Simulation summary

Q: What does PBE give for GeSiO4 in C2 (remark: doubtful)?
A: The m_h* (harmonic average over directions) is 3.572 m_0.

Task: estimate the PBEsol result for Y4SiO8 in C2/m (at 1.5 GPa) (remark: doubtful).
Answer: m_h* (harmonic average over directions) 3.584 m_0